Simulation summary

With transition-state theory on PBEsol with r²SCAN+rVV10's prefactor, we obtain for a single Ru adatom at a close-packed step of Au(100) (remark: the same calculation in r2SCAN+rVV10 missed its lab check on barriers; the adatom is metastable, as it's lower once it enters or rearranges the surface) a k<sub>edge</sub> per path for hopping along the step foot (T = 25 °C) of 6.8 s⁻¹, a k<sub>edge</sub> per path for hopping along the step foot (T = 100 °C) of 1600 s⁻¹, a k<sub>edge</sub> per path for hopping along the step foot (T = 250 °C) of 820000 s⁻¹ and a k<sub>edge</sub> per path for hopping along the step foot (T = 400 °C) of 2.6e+07 s⁻¹.

With transition-state theory on PBEsol with r²SCAN+rVV10's prefactor, we obtain for a single Sn adatom at a B step (with a triangular microfacet) of Zn(0001) (remark: the same calculation in r2SCAN+rVV10 missed its lab check on barriers; only a scale, as the barrier is under 3 kT) a k<sub>edge</sub> per path for hopping along the step foot (T = 400 °C) of 7.1e+10 s⁻¹.

Calculations on a single adatom of Cr at a step of type A (square microfacet) on Pt(111) with transition-state theory on RPBE with PBEsol's prefactor (remark: the same calculation in r2SCAN+rVV10 missed its lab check on barriers) yield a k<sub>edge</sub> per path for hopping along the step foot (T = 25 °C) of 400 s⁻¹, a k<sub>edge</sub> per path for hopping along the step foot (T = 100 °C) of 46000 s⁻¹, a k<sub>edge</sub> per path for hopping along the step foot (T = 250 °C) of 1e+07 s⁻¹ and a k<sub>edge</sub> per path for hopping along the step foot (T = 400 °C) of 2e+08 s⁻¹.

With transition-state theory on RPBE with r²SCAN+rVV10's prefactor, we obtain for Re/Re(0001), single adatom at a B-type step (remark: the same calculation in r2SCAN+rVV10 missed its lab check on barriers) a k<sub>edge</sub> per path for hopping along the step foot (T = 25 °C) of 1300 s⁻¹, a k<sub>edge</sub> per path for hopping along the step foot (T = 100 °C) of 88000 s⁻¹, a k<sub>edge</sub> per path for hopping along the step foot (T = 250 °C) of 1.1e+07 s⁻¹ and a k<sub>edge</sub> per path for hopping along the step foot (T = 400 °C) of 1.5e+08 s⁻¹.

Calculations on a lone Rh adatom at a step of Ag(100) whose edge runs along a close-packed row with transition-state theory on RPBE with r²SCAN+rVV10's prefactor (remark: the same calculation in r2SCAN+rVV10 missed its lab check on barriers; the adatom is metastable, as it's lower once it enters or rearranges the surface) yield a k<sub>edge</sub> per path for hopping along the step foot (T = 25 °C) of 12000 s⁻¹, a k<sub>edge</sub> per path for hopping along the step foot (T = 100 °C) of 620000 s⁻¹, a k<sub>edge</sub> per path for hopping along the step foot (T = 250 °C) of 5.6e+07 s⁻¹ and a k<sub>edge</sub> per path for hopping along the step foot (T = 400 °C) of 6.8e+08 s⁻¹.

With transition-state theory on PBEsol, we obtain for a single adatom of Mg at a step of type A (square microfacet) on Hf(0001) (remark: the same calculation in r2SCAN+rVV10 missed its lab check on barriers) a k<sub>edge</sub> per path for hopping along the step foot (T = 25 °C) of 2.9e+08 s⁻¹, a k<sub>edge</sub> per path for hopping along the step foot (T = 100 °C) of 2e+09 s⁻¹, a k<sub>edge</sub> per path for hopping along the step foot (T = 250 °C) of 1.7e+10 s⁻¹ and a k<sub>edge</sub> per path for hopping along the step foot (T = 400 °C) of 5.8e+10 s⁻¹.

Calculations on a single adatom of Nb at a step of type A (square microfacet) on Ru(0001) with transition-state theory on RPBE with PBEsol's prefactor (remark: the same calculation in r2SCAN+rVV10 missed its lab check on barriers) yield a k<sub>edge</sub> per path for hopping along the step foot (T = 25 °C) of 0.034 s⁻¹, a k<sub>edge</sub> per path for hopping along the step foot (T = 100 °C) of 23 s⁻¹, a k<sub>edge</sub> per path for hopping along the step foot (T = 250 °C) of 39000 s⁻¹ and a k<sub>edge</sub> per path for hopping along the step foot (T = 400 °C) of 2.4e+06 s⁻¹.

Calculations on an adsorbed In monomer at a type-B step (triangular microfacet) on Ir(111) with transition-state theory on PBEsol with r²SCAN+rVV10's prefactor (remark: the same calculation in r2SCAN+rVV10 missed its lab check on barriers) yield a k<sub>edge</sub> per path for hopping along the step foot (T = 25 °C) of 5.1e+06 s⁻¹, a k<sub>edge</sub> per path for hopping along the step foot (T = 100 °C) of 6.5e+07 s⁻¹, a k<sub>edge</sub> per path for hopping along the step foot (T = 250 °C) of 1.2e+09 s⁻¹ and a k<sub>edge</sub> per path for hopping along the step foot (T = 400 °C) of 6e+09 s⁻¹.

Calculations on a single Al adatom at a B-type step on Al(111) with Ta in every other edge site with transition-state theory on RPBE with r²SCAN+rVV10's prefactor (remark: the same calculation in r2SCAN+rVV10 missed its lab check on barriers; the added element's arrangement is assumed; the prefactor is assumed, and may be tenfold off) yield a k<sub>edge</sub> per path for hopping along the step foot (T = 25 °C) of 33000 s⁻¹, a k<sub>edge</sub> per path for hopping along the step foot (T = 100 °C) of 1.3e+06 s⁻¹, a k<sub>edge</sub> per path for hopping along the step foot (T = 250 °C) of 8.3e+07 s⁻¹ and a k<sub>edge</sub> per path for hopping along the step foot (T = 400 °C) of 8.4e+08 s⁻¹.

Calculations on a single Zr adatom at a close-packed step of fcc Co(100) with transition-state theory on RPBE (remark: the same calculation in r2SCAN+rVV10 missed its lab check on barriers) yield a k<sub>edge</sub> per path for hopping along the step foot (T = 25 °C) of 3.7e+09 s⁻¹, a k<sub>edge</sub> per path for hopping along the step foot (T = 100 °C) of 1.2e+10 s⁻¹ and a k<sub>edge</sub> per path for hopping along the step foot (T = 250 °C) of 4.7e+10 s⁻¹.

Calculations on a single Ti adatom at a B step (with a triangular microfacet) of Pd(111) with transition-state theory on RPBE with PBEsol's prefactor (remark: the same calculation in r2SCAN+rVV10 missed its lab check on barriers; the adatom is metastable, as it's lower once it enters or rearranges the surface; the slab's magnetism may be an artefact) yield a k<sub>edge</sub> per path for hopping along the step foot (T = 25 °C) of 6.1e+08 s⁻¹, a k<sub>edge</sub> per path for hopping along the step foot (T = 100 °C) of 3.2e+09 s⁻¹, a k<sub>edge</sub> per path for hopping along the step foot (T = 250 °C) of 2.1e+10 s⁻¹ and a k<sub>edge</sub> per path for hopping along the step foot (T = 400 °C) of 5.8e+10 s⁻¹.

With transition-state theory on PBEsol with r²SCAN+rVV10's prefactor, we obtain for a single adatom of Mo at a step of type A (square microfacet) on Os(0001) (remark: the same calculation in r2SCAN+rVV10 missed its lab check on barriers) a k<sub>edge</sub> per path for hopping along the step foot (T = 25 °C) of 3.4e-13 s⁻¹, a k<sub>edge</sub> per path for hopping along the step foot (T = 100 °C) of 4e-08 s⁻¹, a k<sub>edge</sub> per path for hopping along the step foot (T = 250 °C) of 0.024 s⁻¹ and a k<sub>edge</sub> per path for hopping along the step foot (T = 400 °C) of 39 s⁻¹.

With transition-state theory on RPBE with PBEsol's prefactor, we obtain for a single Cu adatom at a close-packed step, with Ru in every second site of its edge, of Cu(100) (remark: the same calculation in r2SCAN+rVV10 missed its lab check on barriers; the added element's arrangement is assumed) a k<sub>edge</sub> per path for hopping along the step foot (T = 25 °C) of 7.2e+07 s⁻¹, a k<sub>edge</sub> per path for hopping along the step foot (T = 100 °C) of 6.4e+08 s⁻¹, a k<sub>edge</sub> per path for hopping along the step foot (T = 250 °C) of 7.6e+09 s⁻¹ and a k<sub>edge</sub> per path for hopping along the step foot (T = 400 °C) of 3e+10 s⁻¹.

Calculations on a lone Ir adatom at a step of V(110) whose edge runs along a close-packed row with transition-state theory on PBEsol (remark: the same calculation in r2SCAN+rVV10 missed its lab check on barriers) yield a k<sub>edge</sub> per path for hopping along the step foot (T = 25 °C) of 20000 s⁻¹, a k<sub>edge</sub> per path for hopping along the step foot (T = 100 °C) of 780000 s⁻¹, a k<sub>edge</sub> per path for hopping along the step foot (T = 250 °C) of 5.3e+07 s⁻¹ and a k<sub>edge</sub> per path for hopping along the step foot (T = 400 °C) of 5.4e+08 s⁻¹.

Calculations on an adsorbed Au monomer at a type-B step (triangular microfacet) on Ti(0001) with transition-state theory on r²SCAN+rVV10 with PBEsol's prefactor (remark: this method missed its lab check on barriers) yield a k<sub>edge</sub> per path for hopping along the step foot (T = 25 °C) of 4.6e+06 s⁻¹, a k<sub>edge</sub> per path for hopping along the step foot (T = 100 °C) of 5.5e+07 s⁻¹, a k<sub>edge</sub> per path for hopping along the step foot (T = 250 °C) of 9.2e+08 s⁻¹ and a k<sub>edge</sub> per path for hopping along the step foot (T = 400 °C) of 4.4e+09 s⁻¹.

With transition-state theory on PBEsol, we obtain for an adsorbed Al monomer at a type-B step (triangular microfacet) on Rh(111) (remark: the same calculation in r2SCAN+rVV10 missed its lab check on barriers) a k<sub>edge</sub> per path for hopping along the step foot (T = 25 °C) of 8e+06 s⁻¹, a k<sub>edge</sub> per path for hopping along the step foot (T = 100 °C) of 1.1e+08 s⁻¹, a k<sub>edge</sub> per path for hopping along the step foot (T = 250 °C) of 2e+09 s⁻¹ and a k<sub>edge</sub> per path for hopping along the step foot (T = 400 °C) of 1e+10 s⁻¹.